(0001) surface of ruthenium with every fcc hollow occupied by one hydrogen atom, reacted butanal (turned into C4H9O (with H from the slab, on Ru)), areal coverage of 0.99 per square nanometer by r2SCAN on r2SCAN+rVV10 geometries (remark: other products may be lower) => work function Φ of the adsorbate/substrate system 4.35 eV